Computed values

Compound & Case & Method & Remark & Result \\
\hline
CH adsorbed on Mo(110) & surface cell area 1.12 nm² & r²SCAN+rVV10//rev-vdW-DF2 & - & ΔEf per adsorbate at 0.9 nm^-2 vs. CH₄(g) and H₂(g), mean 0.16 eV; ΔEf per adsorbate at 3.6 nm^-2 vs. CH₄(g) and H₂(g), mean 0.08 eV; ΔEf per adsorbate at 5.3 nm^-2 vs. CH₄(g) and H₂(g), mean 0.33 eV; ΔEf per adsorbate at 7.1 nm^-2 vs. CH₄(g) and H₂(g), mean 0.43 eV; ΔEf per adsorbate at 8.9 nm^-2 vs. CH₄(g) and H₂(g), mean 0.58 eV; ΔEf per adsorbate at 10.7 nm^-2 vs. CH₄(g) and H₂(g), mean 0.72 eV \\
N adlayer on the Si-terminated NiSi₂(111) surface & surface cell area 1.15 nm² & r²SCAN+rVV10//rev-vdW-DF2 & not checked against measurements & average formation energy per adsorbate with respect to N₂ gas, 0.9 adsorbates/nm² 0.76 eV \\
NH₂* adlayer on ε-TaN(101̄1) (N termination) & surface cell area 1.12 nm² & rev-vdW-DF2 & not checked against measurements & ΔEf per adsorbate at 0.9 nm^-2 vs. NH₃(g) and H₂(g), mean -1.95 eV; ΔEf per adsorbate at 3.6 nm^-2 vs. NH₃(g) and H₂(g), mean -1.90 eV; ΔEf per adsorbate at 7.1 nm^-2 vs. NH₃(g) and H₂(g), mean -1.48 eV; ΔEf per adsorbate at 8.9 nm^-2 vs. NH₃(g) and H₂(g), mean -1.24 eV; ΔEf per adsorbate at 9.8 nm^-2 vs. NH₃(g) and H₂(g), mean -1.09 eV; ΔEf per adsorbate at 10.7 nm^-2 vs. NH₃(g) and H₂(g), mean -0.94 eV \\
adlayer of Cp on Si-terminated C49-TiSi2(021) (axes a < c < b) & surface cell area 1.36 nm² & r²SCAN+rVV10//rev-vdW-DF2 & not checked against measurements & ΔEf per adsorbate at 0.7 nm^-2 vs. CH₄(g) and H₂(g), mean 5.96 eV; ΔEf per adsorbate at 1.5 nm^-2 vs. CH₄(g) and H₂(g), mean 5.98 eV; ΔEf per adsorbate at 2.2 nm^-2 vs. CH₄(g) and H₂(g), mean 6.06 eV; ΔEf per adsorbate at 2.9 nm^-2 vs. CH₄(g) and H₂(g), mean 6.10 eV; ΔEf per adsorbate at 4.4 nm^-2 vs. CH₄(g) and H₂(g), mean 6.36 eV; ΔEf per adsorbate at 5.2 nm^-2 vs. CH₄(g) and H₂(g), mean 6.60 eV \\
HCOO adsorbed on Rh(111) & surface cell area 1.01 nm² & r²SCAN+rVV10//rev-vdW-DF2 & the slab's lower magnetic state isn't used & ΔEf per adsorbate at θ = 1.0 nm⁻² (ref. H₂O(g), CH₄(g), H₂(g)) 1.17 eV; ΔEf per adsorbate at θ = 3.0 nm⁻² (ref. H₂O(g), CH₄(g), H₂(g)) 1.12 eV; ΔEf per adsorbate at θ = 5.0 nm⁻² (ref. H₂O(g), CH₄(g), H₂(g)) 1.13 eV; ΔEf per adsorbate at θ = 6.0 nm⁻² (ref. H₂O(g), CH₄(g), H₂(g)) 1.12 eV; ΔEf per adsorbate at θ = 7.0 nm⁻² (ref. H₂O(g), CH₄(g), H₂(g)) 1.13 eV; ΔEf per adsorbate at θ = 7.9 nm⁻² (ref. H₂O(g), CH₄(g), H₂(g)) 1.16 eV \\
Rh adatoms on the Si-terminated (011) surface of MnP-type RhSi (axes b < a < c) & surface cell area 1.58 nm² & rev-vdW-DF2 & not checked against measurements; the surface itself rearranges & average formation energy per adsorbed species at 12.6 per square nanometre, referred to solid rhodium 0.32 eV; average formation energy per adsorbed species at 17.7 per square nanometre, referred to solid rhodium 0.31 eV; average formation energy per adsorbed species at 20.2 per square nanometre, referred to solid rhodium 0.32 eV \\
CH₃O overlayer on CoSi(100) with both Co and Si exposed & surface cell area 1.17 nm² & r²SCAN+rVV10//rev-vdW-DF2 & not checked against measurements; the energy of spin polarization is rev-vdW-DF2's; the slab's lower magnetic state isn't used & ΔEf per adsorbate at θ = 0.9 nm⁻² (ref. CH₄(g), H₂O(g), H₂(g)) 0.12 eV; ΔEf per adsorbate at θ = 6.0 nm⁻² (ref. CH₄(g), H₂O(g), H₂(g)) 0.31 eV \\
SiCl adsorbed on Ru(0001) & surface cell area 1.02 nm² & optB88-vdW//rev-vdW-DF2 & at best metastable in rev-vdW-DF2 & ΔEf per adsorbate at θ = 12.8 nm⁻² (ref. SiH₄(g), HCl(g), H₂(g)) -1.61 eV \\
Me-amd adlayer on Ni(111) & 1.32 nm² cell, Me-amd: N,N'-dimethylacetamidinate & RPBE//rev-vdW-DF2 & not checked against measurements; a forced packing, past saturation & ΔEf per adsorbate at θ = 4.5 nm⁻² (ref. CH₄(g), NH₃(g), H₂(g)) 7.41 eV \\
an adlayer of SiCl on Mo/Si-terminated tetragonal MoSi2(110) & 1.25 nm² cell & RPBE//rev-vdW-DF2 & not checked against measurements; at best metastable in rev-vdW-DF2 & ΔEf per adsorbate at θ = 8.8 nm⁻² (ref. SiH₄(g), HCl(g), H₂(g)) -0.64 eV \\
atomic hydrogen overlayer on ZrSi₂(021) (Si termination, c < a < b) & surface cell area 0.92 nm² & optB88-vdW//rev-vdW-DF2 & not checked against measurements & average formation energy per adsorbate with respect to H₂ gas, 1.1 adsorbates/nm² -0.54 eV; average formation energy per adsorbate with respect to H₂ gas, 4.4 adsorbates/nm² -0.39 eV; average formation energy per adsorbate with respect to H₂ gas, 6.6 adsorbates/nm² -0.29 eV; average formation energy per adsorbate with respect to H₂ gas, 8.7 adsorbates/nm² -0.23 eV; average formation energy per adsorbate with respect to H₂ gas, 13.1 adsorbates/nm² -0.19 eV; average formation energy per adsorbate with respect to H₂ gas, 17.5 adsorbates/nm² -0.13 eV \\
CN adlayer on the Si-terminated Mo₃Si(110) surface & surface cell area 1.35 nm² & optB88-vdW//rev-vdW-DF2 & not checked against measurements; the surface itself rearranges; at best metastable in rev-vdW-DF2; may be far too high, as forms that rebuild the surface were set aside & ΔEf per adsorbate at θ = 13.3 nm⁻² (ref. CH₄(g), NH₃(g), H₂(g)) 2.81 eV \\
an adlayer of OH on Al-terminated RuAl(100) & 1.07 nm² cell & optB88-vdW//rev-vdW-DF2 & not checked against measurements; the surface itself rearranges & ΔEf per adsorbate at 9.3 nm^-2 vs. H₂O(g) and H₂(g), mean -1.52 eV; ΔEf per adsorbate at 11.2 nm^-2 vs. H₂O(g) and H₂(g), mean -1.50 eV; ΔEf per adsorbate at 13.0 nm^-2 vs. H₂O(g) and H₂(g), mean -1.37 eV; ΔEf per adsorbate at 19.5 nm^-2 vs. H₂O(g) and H₂(g), mean -0.96 eV \\
CH₃C overlayer on HfN(100) with both Hf and N exposed & surface cell area 1.03 nm² & r²SCAN+rVV10//rev-vdW-DF2 & not checked against measurements; the program warned about an electronic state & ΔEf per adsorbate at 1.0 nm^-2 vs. CH₄(g) and H₂(g), mean 2.80 eV; ΔEf per adsorbate at 1.9 nm^-2 vs. CH₄(g) and H₂(g), mean 2.78 eV; ΔEf per adsorbate at 2.9 nm^-2 vs. CH₄(g) and H₂(g), mean 2.77 eV; ΔEf per adsorbate at 3.9 nm^-2 vs. CH₄(g) and H₂(g), mean 2.73 eV; ΔEf per adsorbate at 4.9 nm^-2 vs. CH₄(g) and H₂(g), mean 2.79 eV; ΔEf per adsorbate at 5.8 nm^-2 vs. CH₄(g) and H₂(g), mean 2.82 eV \\
an adlayer of atomic F on Si/Ti-terminated Ti5Si3(0001) & 1.44 nm² cell & r²SCAN+rVV10//rev-vdW-DF2 & not checked against measurements; lies above a mixture of thinner and denser layers in rev-vdW-DF2; run without spin, with rev-vdW-DF2's change with spin added; the program warned about an electronic state & average formation energy per adsorbate with respect to F₂ gas, 10.4 adsorbates/nm² -4.31 eV \\
C adlayer on the Al-terminated NiAl(100) surface & surface cell area 1.0 nm² & RPBE//rev-vdW-DF2 & not checked against measurements & ΔEf per adsorbate at 1.0 nm^-2 vs. CH₄(g) and H₂(g), mean 1.34 eV; ΔEf per adsorbate at 4.0 nm^-2 vs. CH₄(g) and H₂(g), mean 1.67 eV; ΔEf per adsorbate at 6.0 nm^-2 vs. CH₄(g) and H₂(g), mean 1.92 eV; ΔEf per adsorbate at 8.0 nm^-2 vs. CH₄(g) and H₂(g), mean 2.04 eV; ΔEf per adsorbate at 12.1 nm^-2 vs. CH₄(g) and H₂(g), mean 2.63 eV \\